With DFT-r2SCAN, we obtain for TaNbFe2 [Fm-3m] a N_5d(EF) of Ta in states/(eV·Ta atom) of 0.66, a N_4d(EF) of Nb in states/(eV·Nb atom) of 0.74 and a N_3d(EF) of Fe in states/(eV·Fe atom) of 0.49.

Calculations on Mg2Pd5ZnB2 [P4/mbm] with DFT-r2SCAN yield a N_4d(EF) of Pd in states/(eV·Pd atom) of 0.32, a N_3d(EF) of Zn in states/(eV·Zn atom) of 0.005 and a N_2p(EF) of B in states/(eV·B atom) of 0.51.